DFT results

Within r2SCAN disordered spins, cubic FeIr3 [Pm-3m] (transition: Néel) is found to have a mean-field Néel temperature from disordered spins of 473 K.